First-principles data

the aqueous conversion of [Ce(C10H12N2O8)(H2O)2] (distorted dodecahedral, singlet, ligand bound by 2 amine N and 4 carboxyl O) to [Ce(C10H12N2O8)(H2O)3] (tricapped trigonal prismatic, singlet, ligand bound by 2 amine N and 4 carboxyl O), balanced by liquid water; ligand, in any protonation state: ethylenediaminetetraacetate
functional: PBE0-D3(BJ)/SMD//B3LYP-D4 with no outer waters
remark: not checked against measurements
standard Gibbs energy difference (products − reactants) at 25 °C: 40.7 kJ/mol